r2SCAN-D4/SMD//B3LYP-D4 gives the aqueous cleavage of the Si-H bond of Si(BH3⁻)(SiH3)(OH)-H (a cluster model of silicon with boron) by OH⁻ (3 further explicit waters, etchant at 1 mol/L, associative path) (remark: this method missed its lab check; continuum solvation is poor at so high a charge) a largest free energy barrier at 25 °C measured from the reactants or any preceding minimum of 71.6 kJ mol⁻¹ and a log10(k_Eyring/s⁻¹) per bond at 25 °C with 1 mol/L etchant of 0.3.
ωB97M-V/C-PCM//B3LYP-D4 predicts that the aqueous cleavage of the Si-N bond of SiH(NH2)2-NHSiH3 (a cluster model of hydrogen-rich nitride or polysilazane) by OH⁻ (3 further explicit waters, etchant at 1 mol/L, an alternative to the lowest path found, associative path) (remark: this method missed its lab check; ωB97M-V's Si-N barriers are far below those from measured etch rates) has a largest free energy barrier at 25 °C measured from the reactants or any preceding minimum of 64.7 kJ mol⁻¹.
r2SCAN-D4/SMD//B3LYP-D4 gives the gallium silicate model compound Si(OH)3-OGa(OH)2(H2O) undergoing Si–O cleavage by HF2⁻ in aqueous medium (3 further explicit waters, etchant at 1 mol/L, associative path) (remark: this method missed its lab check; the metal has fewer neighbors than in many solids, so may react far more easily than its film; the metal may hold too few waters; forms with a further bridge, which can be much lower, were left out) a largest free energy barrier at 25 °C measured from the reactants or any preceding minimum of 44.4 kJ mol⁻¹ and a log10(k_Eyring/s⁻¹) per bond at 25 °C with 1 mol/L etchant of 5.0.
LC-ωPBE-D3(BJ)/SMD//B3LYP-D4 gives the reaction of In(OH)2(H2O)–OIn(OH)2(H2O) (model compound for In2O3) with HF and the H3O⁺ ion that cleaves the In–O linkage in water (3 further explicit waters, etchant at 1 mol/L, its parts already together, an alternative to the lowest path found, a path on which the metal first binds the new group) (remark: this method missed its lab check; the metal has fewer neighbors than in many solids, so may react far more easily than its film; the metal may hold too few waters; ωB97M-V's barriers on metals are below measured ones; forms with a further bridge, which can be much lower, were left out) a largest free energy barrier at 25 °C measured from the reactants or any preceding minimum of 60.6 kJ mol⁻¹.
LC-ωPBE-D3(BJ)/SMD//B3LYP-D4 gives the breaking of the Si–Cl bond in Si(OH)3-Cl by aqueous OH⁻ (3 further explicit waters, etchant at 1 mol/L, direct path with no adduct) (remark: this method missed its lab check) a largest free energy barrier at 25 °C measured from the reactants or any preceding minimum of 39.3 kJ mol⁻¹ and a log10(k_Eyring/s⁻¹) per bond at 25 °C with 1 mol/L etchant of 5.9.
ωB97M-V/C-PCM//B3LYP-D4 gives hydrolytic Si–O cleavage facilitated by aqueous H2PO4⁻ in a Si(OSiH3)(OH)2-OSiH3 cluster representing SiO2 (3 further explicit waters, etchant at 1 mol/L, an alternative to the lowest path found, associative path) (remark: this method missed its lab check) a largest free energy barrier at 25 °C measured from the reactants or any preceding minimum of 58.8 kJ mol⁻¹.
ωB97M-V/C-PCM//B3LYP-D4 gives the aqueous cleavage of the Ga-O bond of Ga(OH)2(H2O)-OGa(OH)2(H2O) (a cluster model of Ga2O3) by oxalic acid (3 further explicit waters, etchant at 1 mol/L, a path on which the metal first binds the new group) (remark: this method missed its lab check; the metal has fewer neighbors than in many solids, so may react far more easily than its film; the metal may hold too few waters; ωB97M-V's barriers on metals are below measured ones; forms with a further bridge, which can be much lower, were left out) a largest free energy barrier at 25 °C measured from the reactants or any preceding minimum of 63.7 kJ mol⁻¹ and a log10(k_Eyring/s⁻¹) per bond at 25 °C with 1 mol/L etchant of 1.6.
PBE0-D3(BJ)/SMD//B3LYP-D4 gives hydrolysis of the Si–N bond in the SiCN cluster model Si(CH3)3-NHSiH3 by H2O in aqueous solution (3 further explicit waters, in pure water, direct path with no adduct) (remark: this method missed its lab check; ωB97M-V's Si-N barriers are far below those from measured etch rates) a largest free energy barrier at 25 °C measured from the reactants or any preceding minimum of 121.7 kJ mol⁻¹ and a log10 of the Eyring rate constant per bond (s⁻¹) in pure water at 25 °C of -8.5.
LC-ωPBE-D3(BJ)/SMD//B3LYP-D4 predicts that the aqueous cleavage of the Ge-Ge bond of GeH2(GeH3)-GeH3 (a cluster model of germanium) by F⁻ with NH4⁺ (3 further explicit waters, etchant at 1 mol/L, its parts already together, an alternative to the lowest path found, direct path with no adduct) (remark: this method missed its lab check; rough, as a constrained structure stands in for a saddle; ωB97M-V's barriers for Ge and SiGe are far above those from measured etch rates) has a largest free energy barrier at 25 °C measured from the reactants or any preceding minimum of 179.5 kJ mol⁻¹.
LC-ωPBE-D3(BJ)/SMD//B3LYP-D4 predicts that F⁻-induced Ge-Ge bond breaking in Ge(OH)3-GeH3 (a germanium cluster model) in water (3 further explicit waters, etchant at 1 mol/L, associative path) (remark: this method missed its lab check; ωB97M-V's barriers for Ge and SiGe are far above those from measured etch rates) has a largest free energy barrier at 25 °C measured from the reactants or any preceding minimum of 146.9 kJ mol⁻¹ and a log10(k_Eyring/s⁻¹) per bond at 25 °C with 1 mol/L etchant of -12.9.
r2SCAN-D4/SMD//B3LYP-D4 predicts that the breaking of the Ge–H bond in GeF3-H by aqueous HF2⁻ (3 further explicit waters, etchant at 1 mol/L, associative path) (remark: this method missed its lab check; ωB97M-V's barriers for Ge and SiGe are far above those from measured etch rates) has a largest free energy barrier at 25 °C measured from the reactants or any preceding minimum of 45.1 kJ mol⁻¹ and a log10(k_Eyring/s⁻¹) per bond at 25 °C with 1 mol/L etchant of 4.9.
ωB97M-V/SMD//B3LYP-D4 predicts that Si-N bond breaking by H2O (NH3-assisted, aqueous, Si3N4 cluster model Si(NHSiH3)3-NH2) (3 further explicit waters, etchant at 1 mol/L, associative path) (remark: this method missed its lab check; ωB97M-V's Si-N barriers are far below those from measured etch rates) has a largest free energy barrier at 25 °C measured from the reactants or any preceding minimum of 68.4 kJ mol⁻¹, a log10(k_Eyring/s⁻¹) per bond at 25 °C with 1 mol/L etchant of 0.8 and a common logarithm of the per-bond second-order rate constant k_2 in L mol⁻¹ s⁻¹ (Eyring theory, 25 °C, infinite dilution) of 0.8.